Calculated properties

We ran r²SCAN on Hf(Se₂O₅)(SeO₄) in Cc, monoclinic and found that its electron effective mass m* is 5.10 m_e.

When C16H16N2OS in P-1 is calculated with r²SCAN+rVV10, the C 2p electron count per atom (filled states) is 2.8, the VBM-referenced center of mass of the occupied C 2p partial DOS is -4.89 eV, the H 1s electron count per atom (filled states) is 0.7, the VBM-referenced center of mass of the occupied H 1s partial DOS is -5.65 eV, the O 2p electron count per atom (filled states) is 4.6 and the VBM-referenced center of mass of the occupied O 2p partial DOS is -3.89 eV.